DFT results

| compound | system | functional | Bader charge of Ga (average) [e] | Bader charge of Ge (average) [e] | Bader charge of Ca (average) [e] | Bader charge of N (average) [e] |
|---|---|---|---|---|---|---|
| zinc blende GaN co-doped with 12.5% Ca and 12.5% Ge on the cation sites | stress-free, one quasi-random Ga36Ca6Ge6N48 cell | r2SCAN+rVV10 | 1.64 | 2.03 | 1.44 | -1.66 |